Formula & Space group & System & Functional & Result \\
\hline
Ru(0001), with a quarter layer of O in hcp hollows (2×2) & - & surface Ru atom (bonded to 9 Ru, and to N of the adsorbate; 1.2 Å below the adsorbate-free surface's top heavy atom) beside intact adsorbed NH3, coverage 0.99 per nm² & r2SCAN ΔSCF on r2SCAN+rVV10 geometries & BE(Ru 3d5/2) relative to the Fermi edge with single-line experimental calibration 279.73 eV; Ru 3d5/2 BE shift from the substrate signal -0.27 eV; initial-state contribution to the Ru 3d5/2 core-level shift relative to the substrate peak -0.26 eV; final-state relaxation term in BE(Ru 3d5/2) − BE(substrate Ru 3d5/2) -0.01 eV \\
Ge & Fd-3m & recoiling Ge atom, bonded to 4 Ge, 144-atom cell at 0 K, kicked about 3° off [110], 37° from pointing at a bonded neighbour, on a line that passes 0.2 Å from the Ge atom 4.0 Å ahead & r2SCAN molecular dynamics & highest kinetic energy reached by any atom except the primary knock-on atom after a recoil of 6.91 eV 1.9 eV; highest kinetic energy reached by any atom except the primary knock-on atom after a recoil of 8.29 eV 2.0 eV; highest kinetic energy reached by any atom except the primary knock-on atom after a recoil of 9.95 eV 2.3 eV; highest kinetic energy reached by any atom except the primary knock-on atom after a recoil of 11.9 eV 2.6 eV; highest kinetic energy reached by any atom except the primary knock-on atom after a recoil of 14.3 eV 3.0 eV; highest kinetic energy reached by any atom except the primary knock-on atom after a recoil of 17.2 eV 3.4 eV \\